First-principles data

formula & symmetry & case & method & remark & result \\
\hline
rock-salt ZrC & - & (110) surface plane, 9.9 Å thick layer & PW91 & - & DOS within ~0.2 eV of E$_{F}$ 0.326 states/eV per atom \\
NaCl-type ScBi & - & (001) surface plane, 12.0 Å thick layer & DFT (PBE) & - & DOS within ~0.2 eV of E$_{F}$ 0.201 states/eV per atom \\
CoNiSi$_{4}$ & R-3m & (11-20) surface plane, 7.6 Å thick layer & DFT (PBE) & doubtful & DOS within ~0.2 eV of E$_{F}$ 0.406 states/eV per atom \\
Ta$_{2}$NbCN$_{2}$ & Amm2 & - & DFT-LDA & - & DOS within ~0.2 eV of E$_{F}$ 0.235 states/eV per atom \\
L12 Fe$_{3}$Ni & - & (111) surface plane, 4.0 Å thick layer & DFT (PBE) & - & DOS within ~0.2 eV of E$_{F}$ 1.162 states/eV per atom; spin polarisation near the Fermi level -68.61 %; maximum spin magnetic moment on a single atom 2.685 Bohr magnetons \\
TiCuAl4 & P4/nmm & (100) surface, 8.1 Å film & DFT (PBE) & - & DOS within ~0.2 eV of E$_{F}$ 0.517 states/eV per atom \\
Ta$_{2}$NbRu$_{3}$ & P4/mmm & (110) surface plane, 6.5 Å thick layer & PW91 & - & DOS within ~0.2 eV of E$_{F}$ 0.777 states/eV per atom \\
delta′-NbN & - & (10-10) surface plane, 12.9 Å thick layer & r2SCAN+rVV10 & - & DOS within ~0.2 eV of E$_{F}$ 0.371 states/eV per atom \\
fluorite-type PtAl$_{2}$ & Fm-3m & (110) surface plane, 12.5 Å thick layer & DFT (PBEsol) & doubtful: the k-mesh, or the interpolation on it, may be too coarse & DOS within ~0.2 eV of E$_{F}$ 0.423 states/eV per atom \\
hexagonal WN & P-6m2 & (11-20) surface plane, 8.5 Å thick layer & DFT (PBE) & - & DOS within ~0.2 eV of E$_{F}$ 0.512 states/eV per atom \\
ordered W$_{0.5}$Mo$_{0.5}$ & Cmmm & - & DFT (PBE) & - & DOS within ~0.2 eV of E$_{F}$ 0.536 states/eV per atom \\
ZrCuSn$_{2}$ & P4/nmm & - & DFT (PBEsol) & - & DOS within ~0.2 eV of E$_{F}$ 0.486 states/eV per atom; modulus of rigidity (Hill average) 49.72 GPa; Hill Young's modulus E$_{H}$ 128.8 GPa; single-crystal elastic constant C11 165.2 GPa; single-crystal elastic constant C12 80.55 GPa; single-crystal elastic constant C13 77.25 GPa \\
perovskite YTiO$_{3}$ & Pnma & (001) surface plane, 7.8 Å thick layer & DFT-LDA & - & DOS within ~0.2 eV of E$_{F}$ 0.607 states/eV per atom \\
alpha′-Ag$_{3}$In & Pm-3m & (111) surface plane, 9.6 Å thick layer & DFT (PBE) & doubtful & DOS within ~0.2 eV of E$_{F}$ 0.400 states/eV per atom \\
Si4C & I-4m2 & - & r2SCAN meta-GGA & - & DOS within ~0.2 eV of E$_{F}$ 0.076 states/eV per atom \\
LaMnAs & - & (100) film, about 8 Å thick (on the ordered crystal's own axes), with Y for the outermost La & DFT (PBEsol) & - & DOS within ~0.2 eV of E$_{F}$ 0.892 states/eV per atom; spin polarisation near the Fermi level -21.81 %; maximum spin magnetic moment on a single atom 1.672 Bohr magnetons \\
Co2Ni & P-3m1 & (0001) surface, 12.0 Å film & r2SCAN meta-GGA & - & DOS within ~0.2 eV of E$_{F}$ 1.058 states/eV per atom; spin polarisation near the Fermi level -73.68 %; maximum spin magnetic moment on a single atom 1.954 Bohr magnetons \\
PtNiSi$_{2}$ & Pmc2$_{1}$ & (010) surface plane, 11.6 Å thick layer & AM05 & - & DOS within ~0.2 eV of E$_{F}$ 0.481 states/eV per atom \\
HfPtGe2 & Pmn21 & (100) surface, 7.7 Å film & DFT (PBE) & - & DOS within ~0.2 eV of E$_{F}$ 0.671 states/eV per atom \\
In$_{2}$GaTe$_{4}$ & P3m1 & nanosheet, 1L nanosheet & PBE+rVV10L & - & DOS within ~0.2 eV of E$_{F}$ 0.509 states/eV per atom \\
FeCo$_{2}$Pt$_{3}$ & C2/m & - & WC & - & DOS within ~0.2 eV of E$_{F}$ 1.109 states/eV per atom; spin polarisation near the Fermi level -65.51 %; maximum spin magnetic moment on a single atom 3.119 Bohr magnetons \\
ordered Hf$_{0.5}$Zr$_{0.5}$Se$_{1.5}$Te$_{0.5}$ & Pm & nanosheet, 3 layers thick & DFT (PBEsol) & doubtful & DOS within ~0.2 eV of E$_{F}$ 0.139 states/eV per atom \\
2H-TaS2 & P63/mmc & - & r2SCAN+rVV10 & - & DOS within ~0.2 eV of E$_{F}$ 0.754 states/eV per atom \\
PdNiSi2 & - & (010) film, about 12 Å thick (on the ordered crystal's own axes), with Pt for the outermost Pd & optB88-vdW & - & DOS within ~0.2 eV of E$_{F}$ 0.470 states/eV per atom \\
TiSTe & P3m1 & sheet, 2 layers & DFT (PBEsol) & doubtful & DOS within ~0.2 eV of E$_{F}$ 0.406 states/eV per atom \\
Pd$_{2}$LiBi & Fm-3m & (110) surface plane, 9.1 Å thick layer & DFT (PBEsol) & - & DOS within ~0.2 eV of E$_{F}$ 0.462 states/eV per atom \\
In$_{6}$Al & C2/m & (100) surface plane, 11.7 Å thick layer & PW91 & - & DOS within ~0.2 eV of E$_{F}$ 0.504 states/eV per atom \\
GaAlNAs & P3m1 & - & DFT-LDA & - & DOS within ~0.2 eV of E$_{F}$ 0.150 states/eV per atom; Fermi-surface average of v$_{F}$ 4.207 10⁵ m/s \\
FeB-type HfSi & Pnma & (010) surface, 7.6 Å film & DFT-LDA & - & DOS within ~0.2 eV of E$_{F}$ 0.491 states/eV per atom \\
ordered Ta$_{0.2}$Nb$_{0.8}$Ru & C2/m & (100) surface plane, 19.9 Å thick layer & r2SCAN meta-GGA & - & DOS within ~0.2 eV of E$_{F}$ 0.623 states/eV per atom \\
TlBi2 & P6/mmm & (11-20) surface, 14.4 Å film & r2SCAN meta-GGA & doubtful & DOS within ~0.2 eV of E$_{F}$ 0.412 states/eV per atom \\
AgAl & R-3m & (11-20) surface plane, 5.8 Å thick layer & DFT (PBEsol) & - & DOS within ~0.2 eV of E$_{F}$ 0.318 states/eV per atom \\